Simulation summary

Li4 O5 U1 [I4/m, #87], nitrogen dopant on an oxygen site (NO), 2b (0 0 0.5), allowed μi giving the lowest defect E_form by r²SCAN with HSE06 band edges => E_form at the VBM (q = +1) 2.32 eV, E_form at the VBM (q = 0) 3.37 eV, E_form at the VBM (q = -1) 5.03 eV
PdSeO4 [C2/c], O vacancy, site 8f at 0.18 0.08 0.78 by r²SCAN with HSE06 band edges (remark: further charges may be stable) => PL FWHM (300 K, hole capture, initial charge -1) 0.44 eV
AlVO4 [P-1], interstitial H by DFT-HSE06 => (0/+) defect level above the top of the valence band 2.83 eV, (0/+) defect level below the bottom of the conduction band 1.88 eV
Ga4 Pt2 Sc1 Y1 [Amm2, #38], (102) facet, outermost layer Y, subsurface 2 Ga and, on the other side, outermost layer Sc, subsurface Ga by DFT-r2SCAN => average surface formation energy 1.49 J/m², mean direction-averaged surface stress (tensile positive) 1.7 N/m
Y3ZnN [Pnma], neutral Zn vacancy, Zn-rich by DFT-r2SCAN => defect formation energy 2.59 eV
Cu2 S1 Si1 Te3 Zn1 [Cm, #8], copper vacancy (VCu) by DFT-HSE06 => (-/0) defect level above the top of the valence band 0.03 eV, (-/0) defect level below the bottom of the conduction band 1.07 eV
C0.031Si0.969 [Fd-3m, #227], disordered solid solution by DFT-HSE06 => calculated band gap with SOC 1.11 eV, calculated bowing constant of the band gap 5.26 eV
tilasite (CaMg(AsO4)F), lithium dopant on a magnesium site (LiMg) by r²SCAN with HSE06 band edges (remark: further charges may be stable) => FWHM at 300 K of the luminescence from electron capture by a centre of charge 0 0.82 eV
Cd0.875Cr0.125Se [P63mc], random alloy by r²SCAN+rVV10 => E_mix 21.3 meV atom⁻¹, regular solution parameter Ω 0.390 eV per shared site, net spin moment ms 0.25 μB per atom, mass per unit volume 5.50 g/cc, deviation from Vegard's law, (V − V_Vegard)/V_Vegard -0.1 %
Al4 C6 Hf3 [R-3m, #166] by DFT-r2SCAN => distance between the nearest aluminum and carbon atoms 1.93 Å, distance between the nearest hafnium and carbon atoms 2.33 Å
cinnabar (HgS), chlorine dopant on a sulfur site (ClS), growth conditions most conducive to defect formation by r²SCAN+rVV10 with HSE06 band edges => formation energy for EF in the middle of the band gap 0.54 eV
NiAs-type TiS, (10-11) facet, outermost layer S, subsurface Ti by DFT-r2SCAN => work function 4.32 eV
alpha-Al2O3 [R-3c, #167], copper-carbon pair (Cu_i–C_O) by PBE0 (remark: the host may rearrange around C_O–Cu_i(+3); a level of C_O–Cu_i may be missing) => (+/3+) defect level above the top of the valence band 2.80 eV
m-HfO2, titanium-carbon pair (TiHf–CO) by DFT-HSE06 => metastable (2-/-) defect level above the top of the valence band 2.97 eV, metastable (2-/-) defect level below the bottom of the conduction band 2.72 eV
As1 Th1 [Fm-3m, #225], (111) facet, outermost layer Th, subsurface As by r²SCAN+rVV10 => work function 3.54 eV
Cu2Al2Te3S [C2], F on Te's site, site 2a at 0 0.73 0 by r²SCAN+rVV10 with HSE06 band edges => (-/+) defect level above the top of the valence band 1.21 eV, (-/+) defect level below the bottom of the conduction band 0.85 eV
ordered SbTe0.5S2.5 [Cmcm, #63] by r²SCAN+rVV10 => ionization potential (IP) of the isolated layer 5.85 eV, E_vac − E_CBM (monolayer) 4.91 eV, out-of-plane distance between a layer's outermost nuclei 5.69 Å, bulk layer spacing d 7.19 Å, shortest interlayer contact 3.18 Å
Sc2Se2S [C2/m], (10-1) surface, ending in Sc2Se2S over Sc2Se2S by DFT-r2SCAN => surface relaxation Δz of the outer S atoms (relative to the slab center, outward positive) -0.05 Å, surface relaxation Δz of the outer Sc atoms (relative to the slab center, outward positive) -0.15 Å
Ga1 O5 Sr1 Te1 [C2/c, #15], (010) facet, outermost layer a half-occupied layer of Te, subsurface 3 O by DFT-r2SCAN => direction-averaged surface stress (tensile positive) 2.3 N/m
Ag1 Sc1 Se2 [P-3m1, #164], (10-10) facet, outermost layer Se, subsurface AgSc by DFT-r2SCAN => surface energy per unit area 0.59 J/m²
Bi1 Cl6 Yb1 [C2, #5] by r²SCAN+rVV10 => ΔEf -1.80 eV atom⁻¹
monoclinic ZrO2 [P21/c], Sc on Zr's site next to Si on Zr's site by DFT-r2SCAN (remark: some electrons of Sc_Zr–Si_Zr(-3) may be the host's own; some electrons of Si_Zr(-2) may be the host's own) => E_bind (positive = bound) for Sc_Zr⁻ + Si_Zr²⁻ → (Sc_Zr–Si_Zr)³⁻ -0.09 eV
K2 O19 Si8 Zn2 [C2, #5], (001) facet, outermost layer a half-occupied layer of O, subsurface O and SiO, from the bulk band edges by DFT-r2SCAN => electron affinity 2.54 eV
Ni1 O6 Sr2 Te1 [Fm-3m, #225], (110) facet, outermost layer 2 O, subsurface Sr2NiTeO2 by r²SCAN+U => surface energy per unit area 1.30 J/m²